Simulation summary

Crystal, Space group, System, Method, Remark, "Local magnetic moment on the Au atom in charge state +1, within its PAW sphere [μ_B]", "Local magnetic moment on the Au atom in charge state 0, within its PAW sphere [μ_B]", "Local magnetic moment on the Au atom in charge state -1, within its PAW sphere [μ_B]"
monoclinic GaAl7N8, Cm, "Au substituting for Ga (Au(Ga)), an ordered alloy", DFT-r2SCAN, the spin is unsure, 0.75, 0.56, 0.30